With hybrid DFT (HSE06), we obtain for O-site As in c-In$_2$O$_3$ (charge +2, spin 1/2, about C1 symmetry, nucleus: O with 1 As at 1.79 Å and 2 In at 2.23 to 2.24 Å, 1.79 Å from the atom with the most spin) (remark: this charge is never the stable one) a ¹⁷O principal hyperfine coupling constant (smallest in magnitude) of 4.59 MHz, a principal component of A(¹⁷O) with the second-largest magnitude of 7.26 MHz, a largest-magnitude principal value of the ¹⁷O hyperfine tensor of -39.1 MHz and a core-polarization contribution to the ¹⁷O isotropic hyperfine coupling constant of 11.2 MHz.
Calculations on O diffusion along the coincidence interface of Cu(001) with TiN(001) (13:9 lattice match, 33.7° rotation, strains of 1.5% and 1.5% in TiN) with RPBE (remark: the same calculation in r2SCAN missed its lab check; an idealized interface) yield an Arrhenius activation energy for diffusion along [110], including any point-defect formation term of 0.90 eV, an Arrhenius activation energy for diffusion along [$\bar{1}$10], including any point-defect formation term of 0.90 eV, an activation energy difference relative to bulk diffusion, along the easiest direction of 0.44 eV and a ΔQ + E$_{seg}$ for the direction of lowest activation energy, with ΔQ = Q$_{gb}$ − Q$_{bulk}$ of -1.50 eV.
Calculations on rock-salt MgO with 1 Al for Mg and 1 N for O in 16 formula units (lowest arrangement found, stress-free, space group I4mm, pseudocubic axes a ≤ b ≤ c) with DFT (LDA) (remark: not checked against measurements) yield a lattice constant a of 4.157 Å, a b-axis lattice constant of 4.160 Å, a c of 4.160 Å and a unit-cell volume per formula unit (V/Z) of 17.98 Å^3.
Calculations on an O atom (bonded to 1 Ga and 3 Zn at 1.87 to 2.19 Å) in a-Ga-Zn-O (cation ratio Ga:Zn = 1:2) (defect-free quenched configuration #3) with r2SCAN with semicore states (remark: such values missed their lab check; a learned potential made the glass; the sign means little, as η is near 1) yield a nuclear quadrupole coupling constant C_Q of ¹⁷O of 3.05 MHz.
Calculations on Al on Zr's site next to C on O's site in HfZrO4 [Pc] (polar orthorhombic phase, Hf and Zr in alternate (001) planes, charge 0, spin 1/2, on the O site with 1 Hf and 2 Zr at a mean 2.11 Å, about C1 symmetry, nucleus: O with 1 Zr at 2.03 Å and 2 Hf at 2.04 to 2.12 Å, 3.07 Å from the atom with the most spin) with hybrid DFT (HSE06) yield a ¹⁷O principal hyperfine coupling constant (smallest in magnitude) of -8.16 MHz, a principal component of A(¹⁷O) with the second-largest magnitude of -8.19 MHz, a largest-magnitude principal value of the ¹⁷O hyperfine tensor of -13.7 MHz and a core-polarization contribution to the ¹⁷O isotropic hyperfine coupling constant of 1.16 MHz.
Calculations on breakdown of Co(CO)$_3$(NO) already adsorbed on Co/Si-terminated CoSi$_2$(110) into Co(CO)$_3$* and NO* with harmonic transition-state theory on optB88-vdW//rev-vdW-DF2 (remark: the same calculation in rev-vdW-DF2 missed its lab check on barriers; the saddle has no imaginary mode on a rigid slab; it probably has a faster way to split) yield a log10 of the reverse reaction rate per site in s⁻¹ at unit coverages and 300 °C of 8.2 and a log10 γ at 300 °C, γ = reaction probability per gas-surface collision of 0.0.
Calculations on a B atom (in BH2; bonded to 2 H, and to 3 Co of the surface) of the adsorbed product of the step BH3 → BH2* + H* on bare Co(0001) slab (adsorption density 1.19 nm⁻²) with r2SCAN ΔSCF on r2SCAN+rVV10 geometries (remark: not checked against measurements; the product may have lower forms) yield a work-function-corrected B 1s binding energy shift vs. B with 3 bonded H neighbours in BH$_3$ vapour (Φ of the adsorbate-free surface added) of -4.79 eV, an initial-state B 1s binding energy shift (vs. B bound to 3 H in gaseous BH$_3$, work function of the adsorbate-free surface added) of 0.57 eV and a final-state (FS) term of the B 1s CLS (ref. B bound to 3 H in BH$_3$ gas, adsorbate-free surface WF added) of -5.36 eV.
Calculations on gaseous Mo(PH3) (name: (phosphine)molybdenum) with ωB97M-V//ωB97X-D3(BJ) (remark: a species has a lower, rearranged form) yield an anion ΔE$_{relax}$ (neutral geometry → loosely bound fragments) of -0.20 eV.